Simulation summary

MnMoNbTa (110) surface in P4mm, 6.6 Å thick | r2SCAN+rVV10 (remark: doubtful: the cells may be in different spin or electronic states, so their differences needn't come from the stated change) | E_vac − EF: 4.74 eV
HfTa2C2 in Immm, (010) surface, 6.5 Å film | HSE | E_vac − EF: 3.67 eV
Pd4Te (110) surface in P-421c, 7.6 Å thick | GGA-PBEsol | E_vac − EF: 4.60 eV
Fe8Pt in I4/mmm, (100) surface, 4.3 Å film | vdW-DF2 | E_vac − EF: 4.39 eV
NbTi2Sb, slab model of the (110) surface, around 10 Å in thickness, indices relative to the ordered structure's axes, outermost Sb exchanged for P | HSEsol | E_vac − EF: 4.07 eV
CuNi2W (110) surface in P4/mmm, 3.8 Å thick | r2SCAN+rVV10 | E_vac − EF: 4.74 eV
In2La4O (100) surface in I4/mmm, 9.8 Å thick | GGA-PBEsol | E_vac − EF: 2.76 eV
MoPAs in C2/m, (110) surface, 11.8 Å film | r2SCAN+SOC | E_vac − EF: 4.80 eV
Bi3Au2 (0001) surface in P63/mmc, 6.7 Å thick | HSE | E_vac − EF: 4.46 eV
GaPtZrLi (110) surface in F-43m, 4.4 Å thick | BEEF-vdW | E_vac − EF: 3.43 eV
FePt3Ga in C2/c, (010) surface, 14.5 Å film | r²SCAN | E_vac − EF: 5.29 eV
AgCu4Al3 in P3m1, (11-20) surface, 6.8 Å film | GGA-PBEsol | E_vac − EF: 4.39 eV
Ti2Ge, slab model of the (10-10) surface, roughly 12 Å in thickness, outermost Ti sites occupied by W | HSE (remark: doubtful: this k-mesh is coarse for a metal) | E_vac − EF: 4.43 eV
ThCr2Si2-type Rh2SrAs2 (101) surface, 19.1 Å thick | r2SCAN+SOC | E_vac − EF: 4.29 eV
Bi2La3Se, slab model of the (10-10) surface, around 12 Å in thickness, indices relative to the ordered structure's axes, outermost Bi exchanged for Sb | LDA | E_vac − EF: 3.32 eV
La2NiAgZn in P21/m, (001) surface, 6.9 Å film | r2SCAN+rVV10 | E_vac − EF: 3.02 eV
PtVB (001) surface in Cmcm, 7.3 Å thick | mBEEF | E_vac − EF: 4.68 eV
TaIrGe in F-43m, (110) surface, 12.6 Å film | LDA | E_vac − EF: 4.89 eV
Ti2NbGe2 in P4/mbm, (100) surface, 13.6 Å film | BEEF-vdW | E_vac − EF: 4.32 eV
PtHfGe (001) surface in Pnma, 15.3 Å thick | HISS+SOC | E_vac − EF: 4.32 eV
GaPd (001) surface in P213, 14.6 Å thick | HSEsol | E_vac − EF: 4.50 eV
ZnSr2Ba, slab model of the (110) surface, around 8 Å in thickness, indices relative to the ordered structure's axes, outermost Ba exchanged for Ca | N12 | E_vac − EF: 2.44 eV
AuPd2Y2 (100) surface in P4/mbm, 11.1 Å thick | GGA-PBEsol | E_vac − EF: 3.35 eV
GaAg6Au5, slab model of the (001) surface, thickness ≈ 12 Å, indexed as {110} in the underlying tetragonal cell, Cd substituted for the outermost Ag | r²SCAN (remark: doubtful) | E_vac − EF: 4.30 eV
NiScMg (001) surface in Cmcm, 9.4 Å thick | LDA | E_vac − EF: 3.68 eV
Ga2MgCa (110) surface in Fm-3m, 12.2 Å thick | r²SCAN | E_vac − EF: 3.56 eV
CuAsSe (100) surface in Pnma, 5.8 Å thick | optB88-vdW | E_vac − EF: 4.48 eV
Zr2Ag4Zn3 in Fmmm, (001) surface, 20.1 Å film | HSE | E_vac − EF: 4.49 eV
AuPd (100) surface in Pmma, 4.7 Å thick | GGA-PBEsol | E_vac − EF: 5.46 eV
Al6Cu3Rh (11-20) surface in P3m1, 6.2 Å thick | r2SCAN+D3(BJ) | E_vac − EF: 4.66 eV
Ni2HfB2 (100) surface in I4/mmm, 10.2 Å thick | HSEsol | E_vac − EF: 4.41 eV
Pd2Si (100) surface in P4/nmm, 5.6 Å thick | TM | E_vac − EF: 4.57 eV; vs lab value: Pd2Si (P-62m): work function 5.1 eV (approximate mid-value of reported values)